According to r²SCAN-D4//ωB97X-D3(BJ), the reactant complex of the gas-phase protolysis Cu(acac)2 + CH3OH → Cu(CH3O)(acac) + Hacac (doublet; Hacac: acetylacetone (enol), acac: acetylacetonate) (remark: not checked against measurements) has an enthalpy at 298 K relative to the separated reactants of -30.3 kJ/mol.

At the transition-state theory on rev-vdW-DF2//r²SCAN+rVV10 level, the reaction [C2H5O]* + Hf(MeCp)2Me(OMe) → Me* + [C2H5O]Hf(MeCp)2(OMe) (Hf(MeCp)2Me(OMe) = methoxo(methyl)bis(methylcyclopentadienyl)hafnium) at a full inhibitor layer of ethanol (bound by EtOH → C2H5O* + ½ H2; 6.7 per nm²) on clean W(110) surface (10 Pa gas pressure, 1.48 nm² cell) (remark: not checked against measurements; a higher saddle may lie on the way; an inhibitor lifts off the surface, over an unknown barrier; from a constrained structure, not a true saddle; includes a rearrangement of the surface; the separated products may be too high; the top may be a constrained point on the way into the layer; with estimated vibrations) shows a log10 of the net rate per site in s⁻¹, ignoring competing reactions (150 °C) of -32.1, a log10 of the net rate per site in s⁻¹, ignoring competing reactions (250 °C) of -27.0 and a log10 of the net rate per site in s⁻¹, ignoring competing reactions (350 °C) of -23.5.